Computed values

wolfram [Im3̄m], interstitial carbon atom at a ⟨100⟩-type edge dislocation, b = ⟨100⟩, ξ ∥ ⟨011⟩, (011) glide plane, defect repeated periodically every 8.9 Å along the line | PBEsol | distance between C and its closest neighboring atom at the core: 2.09 Å | Löwdin charge on C at the dislocation core: -0.74 e | distance r from the core center, most stable site: 3.3 Å | percentage excess in Voronoi volume at its preferred site in the pristine core: 15.0 %
gallium monophosphide [F4̄3m], C_P substitutional defect at a 30° Shockley partial with Ga core, Burgers vector 1/6⟨112⟩, line along ⟨110⟩, glide plane (111), core structure: glide set, with its core atoms paired along the line, one defect per 15.4 Å of line | r2SCAN | C nearest-neighbour distance at the dislocation core (q = +1): 1.94 Å | Löwdin atomic charge of C at the dislocation core (defect charge state +1): -0.78 e | distance of the lowest-energy site from the dislocation core centre, charge state +1: 3.0 Å | Voronoi excess volume, before segregation, of its most favourable core site at charge +1: -0.3 %